With r2SCAN+rVV10, we obtain for the reaction O-H* + Ir(acac)3 → O-Ir(acac)2* + Hacac (first ligand exchange) on hydroxylated m-HfO2(-111), OH_t = 2.3 nm⁻² and OH_br = 2.3 nm⁻² (t = terminal, br = bridging) (1.31 nm² simulation cell) an Ir-O bond length of the newly formed bond in the product of 1.87 Å.